Task: estimate the DFT (LDA) result for WTiO4 in Cmmm.
Answer: compression modulus 275 GPa

Task: estimate the PET-MAD-S 1.6 (machine-learned potential) result for Ge7C in #38.
Answer: compression modulus 71 GPa